Simulation summary

Formula; System; Functional; Remark; Result
the asymmetric 45° grain boundary (-3 0 -1)/(5 -3 4) in C11b WSi2; -; RPBE; not checked against measurements; grain boundary energy 1.8 J m-2
Σ11 (441)/(-2-25)[1-10] asymmetric tilt grain boundary in CsCl-type NiAl; -; DFT-PBEsol; not checked against measurements; grain boundary energy 0.991 J m-2
Σ53 (720)[001] symmetric tilt grain boundary in fcc Ir; -; DFT (r2SCAN); this method missed its lab check; "grain boundary energy 1.99 J m-2; excess volume divided by interface area, δV 0.43 Å"
Σ13 (431)[-111] symmetric tilt grain boundary in diamond-cubic Ge; -; DFT (r2SCAN); not checked against measurements; "grain boundary energy 0.510 J m-2; V_exc/A 0.07 Å"
symmetrical tilt grain boundary (20-21)[1-210] in hcp hafnium; -; RPBE; the same calculation in r2SCAN missed its lab check; grain boundary energy 0.563 J m-2
(31-41) twin boundary in hcp Zr; -; RPBE; "the same calculation in r2SCAN missed its lab check; a lower structure may exist; may depend on the cell's size; the boundary is a wide layer"; grain boundary energy 0.524 J m-2
the asymmetric 44.4° grain boundary (1 -11 5)/(-1 -1 1) (Σ21) in CsCl-type RhAl; -; DFT (r2SCAN); not checked against measurements; grain boundary energy 1.7 J m-2
Σ65 (810)[001] symmetric tilt grain boundary in fcc Cu; -; DFT-PBEsol; "the same calculation in r2SCAN missed its lab check; a lower structure may exist; sensitive to the k-points; may depend on the cell's size"; grain boundary energy 0.820 J m-2
Σ = 33 (441)[1-10] symmetrical tilt GB in CsCl-type IrAl; -; RPBE; not checked against measurements; grain boundary energy 1.257 J m-2
bcc-Mo Σ25(534) STGB with tilt axis [11-2]; -; DFT-PBEsol; the same calculation in r2SCAN missed its lab check; grain boundary energy 1.875 J m-2
Σ19 CSL symmetric tilt boundary on (116) with misorientation axis [1-10] in body-centred cubic Fe; -; RPBE; the same calculation in r2SCAN missed its lab check; grain boundary energy 1.447 J m-2
Σ31 (651)[-111] symmetric tilt grain boundary in diamond-cubic Si; -; DFT-PBEsol; "not checked against measurements; may depend on the cell's size"; grain boundary energy 0.510 J m-2
[1-10] symmetric tilt grain boundary with (114) boundary plane in C11b MoSi2; -; RPBE; not checked against measurements; grain boundary energy 1.763 J m-2
Σ57 (227)[1-10] symmetric tilt boundary of a bcc tungsten bicrystal; -; RPBE; the same calculation in r2SCAN missed its lab check; grain boundary energy 2.468 J m-2
the asymmetric 80° grain boundary (1 0 1)/(1 -1 0) in MnP-type NiSi; -; DFT-PBEsol; not checked against measurements; grain boundary energy 1.14 J m-2
(021) twin in C54 TiSi2; axes labelled shortest to longest as a, b, c; DFT-PBEsol; not checked against measurements; grain boundary energy 1.407 J m-2
Σ9 (111)/(-1-15)[1-10] asymmetric tilt grain boundary in rock-salt TiC; -; RPBE; not checked against measurements; grain boundary energy 1.877 J m-2
(1 -3 -1)//(-4 2 -1) asymmetric boundary (78°) in MnP-structured RhSi; -; DFT-PBEsol; "not checked against measurements; a lower structure may exist"; grain boundary energy 1.09 J m-2
Σ77 (645)[11-2] symmetric tilt grain boundary in fcc Al; -; RPBE; the same calculation in r2SCAN missed its lab check; grain boundary energy 0.438 J m-2
Σ5 (001) twist grain boundary in fcc Ag; -; DFT-PBEsol; the same calculation in r2SCAN missed its lab check; grain boundary energy 0.544 J m-2
the (411) twin boundary in β-Sn; -; DFT-PBEsol; "the same calculation in r2SCAN missed its lab check; sensitive to the k-points"; grain boundary energy 0.240 J m-2
the Σ19 (116)[1-10] symmetric tilt grain boundary in fcc Rh; -; DFT (r2SCAN); "this method missed its lab check; may depend on the cell's size; may include another fault beside the boundary"; "grain boundary energy 1.415 J m-2; excess volume divided by interface area, δV 0.29 Å"
(0001) twin boundary in WC-type WC; -; DFT (r2SCAN); not checked against measurements; "grain boundary energy 0.751 J m-2; excess volume divided by interface area, δV -0.10 Å"
(10-14)[1-210] symmetric tilt grain boundary in AlB2-type TiB2; -; RPBE; not checked against measurements; grain boundary energy 2.771 J m-2
Σ99 (557)[1-10] symmetric tilt grain boundary in rock-salt TiN; -; DFT (r2SCAN); not checked against measurements; "grain boundary energy 2.397 J m-2; excess volume divided by interface area, δV 0.33 Å"
ZrN (B1) Σ17[001](410) STGB; -; RPBE; not checked against measurements; grain boundary energy 1.887 J m-2
symmetrical tilt grain boundary (11-24)[1-100] in hcp ruthenium; -; RPBE; the same calculation in r2SCAN missed its lab check; grain boundary energy 1.826 J m-2
Σ3 (110) twist grain boundary in rock-salt HfN; -; DFT (r2SCAN); not checked against measurements; "grain boundary energy 1.790 J m-2; V_exc/A 0.95 Å"
asymmetric 26.5° grain boundary (7 -12 4)/(-13 -6 2) (Σ19) in CsCl-type RuAl; -; RPBE; not checked against measurements; grain boundary energy 1.16 J m-2
the (33-61) twin boundary in WC-type TaN; -; RPBE; not checked against measurements; grain boundary energy 2.454 J m-2
Σ11 (554)/(-1-18)[1-10] asymmetric tilt grain boundary in bcc Nb; -; DFT-PBEsol; the same calculation in r2SCAN missed its lab check; grain boundary energy 1.324 J m-2
Σ3 (112)[1-10] symmetric tilt grain boundary in rock-salt MgO; -; RPA; "not checked against measurements; a coarse k-mesh"; grain boundary energy 2.291 J m-2